First-principles data

Crystal; Space group; Method; Result
HoFe2Sn2; I4/mmm; GGA-PBEsol; "density 8.677 g/cm³; mean distance to the nearest neighbour 2.691 Å; lattice constant a 4.094 Å; lattice constant c 11.74 Å; mean distance from the Fe site to its 4 nearest neighbours 2.560 Å"
CuINZn; R3m; GGA-PBE; "density 6.221 g/cm³; mean distance to the nearest neighbour 2.309 Å; lattice constant a 3.420 Å; lattice constant c 21.33 Å; mean distance from the Cu site to its 3 nearest neighbours 2.353 Å"
IrNi₃Si₄; Pm; GGA-PBE; "density 7.737 g/cm³; mean distance to the nearest neighbour 2.324 Å; lattice constant a 5.245 Å; lattice constant b 3.379 Å; lattice constant c 5.822 Å; β of the conventional cell 90.02 °"
Ga₂InN₄Sc; P-42m; GGA-PBEsol; "density 5.660 g/cm³; mean distance to the nearest neighbour 2.007 Å; lattice constant a 4.661 Å; lattice constant c 4.798 Å; mean distance from the Sc site to its 4 nearest neighbours 2.076 Å"